DFT results

crystal  system  method  remark  activation energy from the adsorbed reactant [eV]  change in apparent activation energy relative to the clean surface, both measured from the gas phase [eV]
(CH3)3CNH2(ads) → CH3C(CH2)(CH3)NH2(ads) + H(ads) on Rh(111) at a CO precoverage of 7.9 nm⁻²  supercell area of 1.01 nm²  rev-vdW-DF2  this method missed its lab check on clean surfaces' barriers  0.68  -0.26